According to rigid-ion Morse (force field), MgZnO2 [P3m1] (-1.6% uniaxial strain along [11-20]) has a volume of 12 Å³ per atom.